## aqueous [NbO(C10H13N2O8)(H2O)], distorted pentagonal bipyramidal, singlet, ligand bound by 2 amine N and 3 carboxyl O, protonated at carboxyl O; ligand, in any protonation state: ethylenediaminetetraacetate
ωB97M-V/SMD//B3LYP-D4 with no outer waters results
Wiberg bond order, Nb–carboxyl O (minimum): 0.42
maximum Nb–O(carboxyl) Wiberg bond index (WBI): 0.56
minimum Nb–N(amine) Wiberg bond order: 0.37
maximum Nb–N_amine Wiberg bond order to the ligand: 0.41
Wiberg bond index between niobium and the oxo oxygen: 1.75
WBI(Nb–OH₂): 0.38